DFT results

Within PBEsol+DMFT at 600 K, paramagnetic, Cl4CrSr in I4/mcm, #140 (double counting: following, kelvin: 600) is found to have a theoretical energy gap of the paramagnetic state from dynamical mean-field theory of 2.8 eV, a largest long-lived local moment of the paramagnet along a single axis from dynamical mean-field theory of 4.0 μ_B and a largest instantaneous local magnetic moment along one axis from DMFT of 4.03 μ_B. Within PBEsol+DMFT at 600 K, paramagnetic, Mg2FeO4 in C2/c (double counting: following, kelvin: 600) is found to have a theoretical energy gap of the paramagnetic state from dynamical mean-field theory of 1.3 eV, a largest long-lived local moment of the paramagnet along a single axis from dynamical mean-field theory of 3.9 μ_B and a largest instantaneous local magnetic moment along one axis from DMFT of 3.98 μ_B.